According to GFN1-xTB (tight binding), Al4NP2As in Pmm2 (+0.5% uniaxial strain along [001]) has an energy relative to the unstrained cell of 0.091 meV/atom and a uniaxial stress, positive in tension of 0.295 GPa.